First-principles data

crystal & space group & system & method & result \\
\hline
Mg$_{2}$Al$_{2}$S$_{3}$Te$_{2}$ & P$\bar{3}$m1 & -2.4% biaxial strain in the (0001) plane & HSE06+D3 & cell parameter a 3.834 Å; lattice parameter c 16.27 Å; mass density 3.639 g cm⁻³; average nearest-neighbour interatomic distance 2.401 Å; minimum first-shell coordination distance d$_{min}$ of Al 2.159 Å; largest Al–ligand distance in the first coordination shell 2.159 Å \\
TiGaSi & Cmcm & at 6 GPa & DFT (r2SCAN) & largest Ga–ligand distance in the first coordination shell 3.091 Å; (V − V$_{0}$)/V$_{0}$ -4.329 % \\
TlSnSe$_{3}$ & P$\bar{3}$1m & - & DFT (LDA) & lowest zone-center optical phonon frequency (negative if imaginary) 17.39 cm^-1 \\
HfSe2Cl2 & P-1 & - & rVV10 & atomic volume 25.5 Å³/atom \\